Computed values

compound & space group & system & functional & ΔH_f [eV atom⁻¹] \\
\hline
Nb2Mo & I4/mmm & - & DFT (r2SCAN) & -0.10 \\
SrLa3Pt8 & R3m & - & DFT (r2SCAN) & -1.11 \\
AgZn7In16O32 & P-43m & - & r2SCANh & -1.69 \\
PrTh & R-3m, #166 & - & DFT (r2SCAN) & 0.01 \\
Mg2SnGeN4 & Pmn21, #31 & - & r2SCAN+rVV10 & -0.66 \\
filled skutterudite PrRu4Sb12 & - & - & DFT (r2SCAN) & -0.38 \\
InSb2Se & P-1, #2 & - & r2SCAN+rVV10 & -0.26 \\
Ag2HgSiO4 & I-4 & - & hybrid DFT (HSE06) & -1.11 \\
TiAl2Si & I-4m2 & - & DFT (r2SCAN) & -0.42 \\
Y4Si3 & I-43d & - & DFT (r2SCAN) & -0.83 \\
MgGeTeO6 & P42nm, #102 & - & DFT (r2SCAN) & -1.79 \\
Lu15Bi16ZrO48 & R3 & - & DFT (r2SCAN) & -2.51 \\
Ca2Au3As & Cmce & - & DFT (r2SCAN) & -0.85 \\
TaW5 & Cmmm, #65 & - & DFT (r2SCAN) & -0.07 \\
Bi2SbSe3 & P-3m1, #164 & - & r2SCAN+rVV10 & -0.36 \\
V2WMo & Fm-3m & - & DFT (r2SCAN) & -0.10 \\
AlGeTe3 & R-3 & - & hybrid DFT (HSE06) & -0.33 \\
TlNiS & P21/c, #14 & - & DFT-LDA & -0.33 \\
AgCu2AsTe4 & I-42m, #121 & - & DFT (r2SCAN) & -0.06 \\
TmCuW2O8 & P2/c, #13 & - & DFT (r2SCAN) & -2.49 \\
Ca5Al2Bi6 & Pbam & - & DFT (r2SCAN) & -0.76 \\
double perovskite Ca2FeIrO6 & - & - & DFT (r2SCAN) & -2.09 \\
BeAl2SiN4 & Pc, #7 & - & HSE06+D3 & -1.49 \\
Ni40Si16C & C2/m & no spin & DFT (r2SCAN) & -0.36 \\